DFT results

CuSrSeF (space group P4/nmm, tetragonal), electron transport
functional: r2SCAN + SOC
600 K Seebeck coefficient when doped to 1e+18 carriers per cubic centimeter: -428 μV K⁻¹
600 K Seebeck coefficient when doped to 1e+19 carriers per cubic centimeter: -236 μV K⁻¹
600 K Seebeck coefficient when doped to 1e+20 carriers per cubic centimeter: -85 μV K⁻¹